tetragonal Ni₄TaP₂ [P4₂/mnm, No. 136], (0 0 1) facet, t_film = 5.2 Å | GAM | density of states within about 0.2 eV of the Fermi level: 0.889 states/eV per atom